a TmLuOs(112) slab (No. 62) was studied in DFT (r2SCAN), where its E_vac − E_F equals 3.44 eV.
an YRhZn2(112) slab (No. 63) was studied in DFT (r2SCAN), where its E_vac − E_F equals 3.75 eV.